Simulation summary

crystal & space group & method & result \\
\hline
Ba5 In3 Sr1 & P63/mcm & DFT (r2SCAN) & worst-axis resistivity scaling figure of merit ρ_0 × λ 34.7 ×10⁻¹⁶ Ω m² \\
C8H9N3O3 & P21 & hybrid DFT (HSE06) & theoretical band gap E_g 2.65 eV \\
Ca1 Pd1 Ru1 Si2 & I-4m2 & DFT (r2SCAN) & ε_2^inter(0.5 eV) 24; ε_2^inter(0.75 eV) 38; ε_2^inter(1 eV) 22; ε_2^inter(1.25 eV) 20; ε_2^inter(1.5 eV) 24; ε_2^inter(2 eV) 16 \\
Al1 Na4 Sc3 Te8 & R-3m & r2SCAN+rVV10 & shortest Al–Te distance 2.85 Å; shortest Sc–Te distance 2.93 Å; shortest Na–Te distance 3.17 Å \\
Pd7SnTe2 & I4/mmm & hybrid DFT (HSE06) & theoretical E_g (with SOC) 0.00 eV \\
Ag1 Ba1 Se4 Ta1 & P21/m & r2SCAN+rVV10 & energy separation between the two highest valence bands 0.05 eV \\
Ir3 Mn1 & Pmm2 & DFT (r2SCAN) & enthalpy of formation -0.22 eV per atom \\
C8H7NS & P21 & r2SCAN+rVV10 & hull distance 234 meV/atom; atomization energy per atom 5.00 eV per atom; ρ 1.39 g/cm3 \\
Al6 Ga2 La1 & P4/mmm & DFT (r2SCAN) & absorption cross section per unit volume of a small sphere in water from 400 to 700 nm 7.1 μm²/μm³; absorption cross section per unit volume of a small sphere in water from 700 to 1350 nm 2.4 μm²/μm³ \\
Cu2 Hf2 Ti1 Zn5 & P4/mbm & DFT (r2SCAN) & mean Bader atomic volume of hafnium 15.4 Å3; mean Bader atomic volume of titanium 12.5 Å3; mean Bader atomic volume of copper 14.4 Å3; mean Bader atomic volume of zinc 16.0 Å3 \\
Pd1 Pt6 Zn5 & Immm & DFT (r2SCAN) & palladium 4d occupation number per atom 9.4; E_F-referenced center of mass of the occupied Pd 4d partial DOS -2.70 eV; platinum 5d occupation number per atom 9.3; E_F-referenced center of mass of the occupied Pt 5d partial DOS -3.13 eV; zinc 3d occupation number per atom 10; E_F-referenced center of mass of the occupied Zn 3d partial DOS -7.19 eV \\
Cu2 In1 La1 & Pmma & DFT (r2SCAN) & theoretical band gap E_g 0.00 eV \\
La2NiGe2 & C2/m & DFT (r2SCAN) & enthalpy of formation -0.83 eV per atom \\
Au1 Pt1 Zn2 & Pmmm & DFT (r2SCAN) & platinum 5d occupation number per atom 9.3; E_F-referenced center of mass of the occupied Pt 5d partial DOS -3.67 eV; gold 5d occupation number per atom 9.7; E_F-referenced center of mass of the occupied Au 5d partial DOS -5.37 eV; zinc 3d occupation number per atom 10; E_F-referenced center of mass of the occupied Zn 3d partial DOS -7.85 eV \\
B2 O5 Te1 & C2/c & r2SCAN+rVV10 & theoretical band gap E_g 3.97 eV \\
Ru5 Ti4 W1 & P4/mmm & DFT (r2SCAN) & worst-axis resistivity scaling figure of merit ρ_0 × λ 36.0 ×10⁻¹⁶ Ω m² \\